Computed values

Q: What does GGA-PBEsol give for As substituting for Sn (site 1 of 2) in Ag5HgSn2 (Pm) (1 in 8)?
A: The N(E) within ~0.4 eV of E_F is 0.271 states/eV per atom.

Q: What does r2SCAN meta-GGA give for the (11-20) surface of TiCrSb2 (P-3m1) (8.1 Å film)?
A: The WF is 4.44 eV.

Q: What does DFT-LDA give for a Zn atom occupying a Hg lattice site (Zn_Hg) (next to 1 Se and 3 Te) in trigonal Hg2SeTe (P3m1) (substituted fraction x = 1/18) (remark: doubtful: it includes the strain energy of another functional's geometry)?
A: The substitutional energy is -0.72 eV.

Q: What does vdW-DF-cx give for triclinic Al7As2P3Sb2 (P1) (remark: doubtful: it includes the strain energy of another functional's geometry)?
A: The E_mix (ref. Al7P3As4 and Al7P3Sb4, both C2) is 9.114 meV/atom.

Task: estimate the GGA-PBEsol result for CuPt-ordered AsIn2Sb (R3m).
Answer: lattice parameter a 4.459 Å and unit cell dimension c 21.88 Å

Task: estimate the AM05 result for the monoclinic Ba2LaNbO6(010) surface (C2/m) (12.3 Å slab).
Answer: valence band maximum below the vacuum level 4.69 eV

Q: What does GGA-PBEsol give for the rhombohedral As4Ga5P(11-20) surface (R3m) (7.9 Å slab)?
A: The CBM depth below vacuum is 4.08 eV.

Q: What does GGA-PBE give for a (110)-cut slab of Ga2LiRu (t ≈ 11 Å, outermost Ga atoms replaced with Si)?
A: The N(E) within ~0.2 eV of E_F is 0.434 states/eV per atom.

Q: What does r2SCAN meta-GGA give for orthorhombic CoNiPd2 (Pmmm)?
A: The magnetic moment is 0.87 Bohr magnetons per atom.

Task: estimate the GGA-PBE result for trigonal CdSe3Zn2 (P3m1).
Answer: atomic volume 25.6 A^3/atom

Q: What does HSE06@PBE give for the tetragonal O4RhTa(110) surface (I4_1md) (9.5 Å slab)?
A: The CBM depth below vacuum is 5.34 eV.

Q: What does GGA-PBEsol give for the trigonal S2SeZn3(11-20) surface (P3m1) (5.8 Å slab)?
A: The CBM depth below vacuum is 3.70 eV.

Q: What does GGA-PBE give for hexagonal Hf3Zr (P-6m2)?
A: The calculated band gap is 0.00 eV.

Task: estimate the DFT-LDA result for a Mn atom occupying a Sc lattice site (Mn_Sc) (site 1 of 2) in monoclinic AlInN4Sc2 (P2/m) (1 in every 8, with -0.5% equibiaxial strain parallel to (001) in the ordered crystal's frame).
Answer: total magnetization of the cell 2 μB and maximum atom-resolved spin moment 1.851 μB

Q: What does r2SCAN+D3(BJ) give for monoclinic BiSb3Se6 (Cm)?
A: The calculated largest energy gap near the Fermi level is 0.259 eV and the calculated E_LUMO − E_HOMO is 0.259 eV.

Q: What does GGA-PBEsol give for monoclinic Ba3O10PbS2 (Cm)?
A: The directional harmonic mean hole mass ⟨1/m_h*⟩⁻¹ is 2.331 m_e.